When tetragonal CuDyOSe (space group P4/nmm, no. 129) is calculated with r²SCAN, the electronic permittivity by r2SCAN is 7.04. When tetragonal BCu2GaS4 (space group I-4, no. 82) is calculated with r²SCAN, the electronic permittivity by r2SCAN is 7.51.